- HfTiSi2 (Cmmm): r²SCAN+rVV10 volume 15.9 Å³/atom
- monoclinic PtRuNi2Si2Ge2 (Pm), (1+1) SL: PBE volume 14.2 Å³/atom
- triclinic ZrTiSi2N4O2 (P1), (2+2) SL: PBEsol volume 14.4 Å³/atom
- tetragonal WCo2Al (P4/mmm): EAM (force field) volume 13.8 Å³/atom